amorphous In-Ga-Zn-O (In:Ga:Zn = 1:2:1), Ga atom (bonded to 4 O; 3.41 Å from the defect) at an O vacancy holding two H (charge 0; as two H on metals; the missing O was bonded to 2 In, 1 Ga and 1 Zn; nearest metals Zn at 2.1 Å, In at 2.2 Å, Ga at 2.3 Å, In at 2.4 Å and In at 3.3 Å) by r2SCAN (remark: not checked against measurements; a learned potential made the glass; with the core hole its sign may differ) => initial-state Ga 1s binding-energy shift (relative to its element's mean in the defect-free film) -0.47 eV, initial-state Ga 1s binding-energy shift (relative to the same atom without the defect) -0.27 eV
hexagonal titanium (P63/mmc), Ge substituting for Ti at the unstable stacking fault for 1/3[-12-10] slip on (10-10) by r2SCAN (remark: this method probably overstates the magnetism) => distance from Ge to its nearest atom (on the site nearest the fault plane) 2.739 Å, distance from Ge to its nearest atom (far from the fault) 2.812 Å
α-cristobalite SiO2(101) with 4.9 single silanols per nm², band of the Si-O stretch of O bonded to Al and Si (mixed with the Al-O stretch of O bonded to Al and Si; one mode per cell) at the reacting site after the step O-SiMe3* + AlCl3 → O-AlCl2* + SiMe3Cl (earlier: SiMe3(NMe2) binds at O-H and loses NMe2 as HNMe2), 1.6 nm² cell by r²SCAN+rVV10 (remark: the product may have lower forms) => mean length of the stretching bonds 1.598 Å, Cartesian force constant between the bond's two atoms (along the bond) 29.4 eV/Å², share of the named motion in the band 57 %
HfO2 (Pca21), F on O's site next to interstitial H, charge -1, spin 1/2, on the O site with 3 Hf at a mean 2.10 Å, about C1 symmetry, nucleus: Hf with 7 O at 2.03 to 2.26 Å, 5.88 Å from the atom with the most spin by DD-PBE0 on HSE06 geometries (remark: this charge is never the stable one; the electron may be partly the host's own) => net spin on the atom (in its Voronoi cell) 0.009 electrons
α-Ga2O3 (R-3c) with Hf at 3.12% of the Ga positions and a dopant density of 1.3 × 10²¹ /cm³, non-SOC calculation, ordered array of neutral impurities, host at its undoped r2SCAN lattice constants by LAK on r²SCAN geometries (remark: the same calculation in HSE06 missed its lab check) => calculated change in the band gap on doping (between the host-like band edges) 0.110 eV
4H-carborundum, complex of Si-site Ti and C-site S, 4H polytype, charge 0, spin 1, on the quasi-cubic site of C and the quasi-cubic site of Si, about C3v symmetry, nucleus: C with 4 Si at 1.86 to 1.89 Å, 5.31 Å from the atom with the most spin, mean of 3 alike by HSE06 => principal ¹³C hyperfine value (smallest in size) 3.35 MHz, principal ¹³C hyperfine value (middle in size) 3.36 MHz, principal ¹³C hyperfine value (largest in size) 4.53 MHz, core-polarization part of the isotropic ¹³C hyperfine coupling -0.20 MHz
h-BN (P63/mmc), N on B's site, at the measured lattice, charge -1, spin 1/2, about Cs symmetry, nucleus: B with 3 N at 1.43 to 1.44 Å, 2.43 Å from the atom with the most spin, mean of 2 alike by PBEsol on HSE06 geometries (remark: a lower, rearranged state exists) => isotropic ¹¹B hyperfine coupling a 14.2 MHz, axial ¹¹B hyperfine coupling b (A∥ = a + 2b) 1.86 MHz, quadrupole coupling eQVzz/h of ¹¹B 3.26 MHz, net spin on the atom (in its Voronoi cell) 0.012 electrons
cubic potassium tantalum oxide (Pm-3m), cubic perovskite, (110)[1-10] shear, remaining stress components relaxed by r2SCAN (remark: past the first instability in r2SCAN) => strain energy (at 21% shear strain) 287.9 meV/atom, strain energy (at 24.5% shear strain) 373.3 meV/atom, strain energy (at 28% shear strain) 462.2 meV/atom, strain energy (at 31.5% shear strain) 552.4 meV/atom, strain energy (at 35% shear strain) 641.4 meV/atom, strain energy (at 38.5% shear strain) 727.5 meV/atom
otherwise bare InN(10-10), reaction SiH3* → SiH2* + H* (decomposition of an adsorbed fragment; the group's H moves to a surface N atom that is two bonds from its site, and its Si atom bonds to a surface In atom that is three or more bonds from its site) at two bonded surface atoms (In-H and N-SiH3), 1.61 nm² slab cell by rev-vdW-DF2//r²SCAN+rVV10 (remark: not checked against measurements; other bonds change too; the product isn't quite the equation's) => reaction energy 0.23 eV
monoclinic zirconium oxide (P21/c), complex of Zr-site Ti and Zr-site Ge, charge +1, spin 1/2, about C1 symmetry, nucleus: O with 1 Ti at 2.02 Å, 2 Zr at 2.23 to 2.35 Å and 1 O at 2.30 Å, with the most spin by r²SCAN on HSE06 geometries (remark: a lower, rearranged state exists) => quadrupole coupling eQVzz/h of ¹⁷O -9.68 MHz, net spin on the atom (in its Voronoi cell) 0.660 electrons
copper on the indium site with added hydrogen near the interface of a-HfO2 on a-In2O3, 3.2 Å deep in a-In2O3, measured from interface 1 by HISS (remark: one site in one model; a metastable level in HSE06; includes a wider rearrangement of the stack; its depth differs with its charge; not checked against measurements) => transition level above valence band of amorphous In2O3 (+2/+1) 1.88 eV
O vacancy with 2 H atoms added near the interface between HfO2 and Ge(001), a-HfO2, 0.4 Å from interface 1 = upper Ge(001) surface in contact with HfO2 by HSE06 (remark: one site in one model; this method missed its lab check) => isotropic Ge-73 hyperfine coupling of the atom with the most spin (charge state +1) -200.8 MHz
structurally rearranged model of a-Si3N4 with F and NH species, recoil ejection of Si from the surface, PKA: Si with 4 Si–N bonds to the surface, depth from topmost atom: 1.73 Å, E_PKA = 18.44 eV, direction: outward normal, cell: 1.16 nm², temperature: 0 K, one trajectory by r²SCAN molecular dynamics (remark: a learned potential made the glass) => greatest force pulling the Si back 11.62 eV/Å, rise of the Si at the greatest force 0.62 Å, angle of its flight from the normal (as the Si comes clear) 51 degrees, kinetic energy of its lateral motion (as the Si comes clear) 0.69 eV, kinetic energy of the slab (as the Si comes clear) 2.03 eV, largest displacement in the slab (as the Si comes clear) 1.16 Å
Si dangling bond (backed by three Si) with added SH near the Al2O3/Si(001) interface, in the silicon, 0.9 Å away from interface 1 with Al2O3, top (001) face by HISS (remark: one site in one model; the site was built around H, so may be tight; a lower structure may be missing; the passivant also bonds to other atoms; not checked against measurements) => binding energy (positive if bound) relative to a free SH radical (charge 0 before and after) 1.70 eV, binding energy (positive if bound) relative to a free SH radical (Fermi level at the VBM of Si) 1.53 eV, binding energy (positive if bound) relative to a free SH radical (Fermi level at mid-gap of Si) 1.70 eV, binding energy (positive if bound) relative to a free SH radical (Fermi level at the CBM of Si) 1.17 eV
non-crystalline Ga-Zn oxide of metal composition Ga:Zn = 5:1, O atom (neighbours Ga at 1.84 Å (which has 4 O), Ga at 1.89 Å (5 O), Zn at 2.02 Å (5 O)), pristine, quenched model 8, 1 eV broadening, energies calibrated against the measured ZnO peak by LAK with a full core hole on r²SCAN geometries (remark: not checked against measurements; a learned potential made the glass) => peak cross-section of the O K-edge absorption (the only peak) 1.20 Mb
SiF4 adsorbed on a free monolayer of WS2, coverage 0.72 per nm², intact by RPBE-D3//r²SCAN+rVV10 (remark: not checked against measurements) => adsorption energy (negative if bound) -0.24 eV
wurtzite GaN (P63mc), S on N's site next to Zn on Ga's site, charge 0, Cs symmetry, local vibrational mode: the 2nd highest of 3, in a phonon gap by r2SCAN (remark: its lab check passed, but had no case like this) => harmonic wavenumber 415 cm-1, harmonic wavenumber (³⁴S in place of ³²S at the defect's S) 405 cm-1
pristine Ag(111), O atom (in ClMoO2; bonded to Mo) of the adsorbed product of the step MoO2Cl2 → MoO2Cl* + Cl*, surface concentration Γ = 0.87 nm⁻² by RPBE ΔSCF on r²SCAN+rVV10 geometries (remark: not checked against measurements; the product may have lower forms) => core-level O 1s binding-energy shift (relative to O bonded to Mo in gaseous MoO2Cl2, after adding the adsorbate-free surface's work function) -4.02 eV
aqueous conversion of [Fe(CH2N5)(OH)(H2O)4] (octahedral, quintet, ligand bound by 1 ring N) to [Fe(CH2N5)(OH)(H2O)2] (tetrahedral, quintet, ligand bound by 1 ring N), balanced by liquid water; ligand, in any protonation state: 5-aminotetrazolate by PBE0-D3(BJ)/SMD//B3LYP-D4 with no outer waters (remark: not checked against measurements) => standard Gibbs energy change at 25 °C -5.7 kJ/mol
amorphous Ga-Zn oxide (Ga:Zn = 1:1), O atom (neighbours Ga at 1.82 Å (which has 4 O), Zn at 1.91 Å (4 O), Zn at 1.98 Å (4 O); 3.44 Å from the defect) at an O vacancy holding two H (charge 0; as two H on metals; the missing O was bonded to 2 Ga and 1 Zn; nearest metals Ga at 1.8 Å, Ga at 1.9 Å, Zn at 2.4 Å, Zn at 2.6 Å and Ga at 3.4 Å) by HSE06 ΔSCF on r²SCAN geometries (remark: not checked against measurements; a learned potential made the glass; includes a lasting rearrangement of the glass) => core-level O 1s binding-energy shift (relative to its element's mean in the defect-free film) -0.52 eV
beta-Ga2O3 (010) (clean surface), C atom (in C4H12NSi; bonded to 3 H and N; 2.3 Å above the adsorbate-free surface's top heavy atom) of reacted SiMe2(NMe2)2 (split into C4H12NSi (on Ga and O) and C2H6N (on Ga)), surface concentration Γ = 0.73 nm⁻² by r²SCAN+rVV10 (remark: the surface is metastable, as it has a lower form; other products may be lower) => bond length C-H 1.09 Å, bond length C-N 1.49 Å
non-crystalline Ga-Zn oxide of metal composition Ga:Zn = 1:5, Zn atom (bonded to 4 O; 2.60 Å from the defect) at an O vacancy (charge 0; the missing O was bonded to 2 Ga and 1 Zn; nearest metals Ga at 1.3 Å, Ga at 1.5 Å, Zn at 2.6 Å, Zn at 3.1 Å and Zn at 3.1 Å) by r2SCAN (remark: such values missed their lab check; a learned potential made the glass) => quadrupole coupling C_Q of ⁶⁷Zn -19.7 MHz, field-gradient asymmetry η 0.53
H-covered Ge(111), neutral Pb atom on Ge's site, 1.25 nm² cell by RPBE//r²SCAN+rVV10 (remark: r2SCAN+rVV10 missed its lab check) => segregation energy from the eighth atomic layer to the top atomic layer (negative if favourable) 0.16 eV, segregation energy from the eighth atomic layer to the second atomic layer (negative if favourable) -0.03 eV, segregation energy from the eighth atomic layer to the third atomic layer (negative if favourable) -0.07 eV, segregation energy from the eighth atomic layer to the fourth atomic layer (negative if favourable) -0.02 eV
gas-phase protolysis Pt(CH3)3Cp + CH3SH → Pt(CH3S)(CH3)2Cp + CH4 by transition-state theory with Eckart tunneling on PBE0-D3(BJ)//ωB97X-D3(BJ) (remark: the same calculation in ωB97M-V missed its lab check on rates) => log10 of the rate constant in cm³ molecule⁻¹ s⁻¹ (100 °C, high-pressure limit) -31.4, log10 of the rate constant in cm³ molecule⁻¹ s⁻¹ (200 °C, high-pressure limit) -27.9, log10 of the rate constant in cm³ molecule⁻¹ s⁻¹ (300 °C, high-pressure limit) -25.7, log10 of the rate constant in cm³ molecule⁻¹ s⁻¹ (400 °C, high-pressure limit) -24.0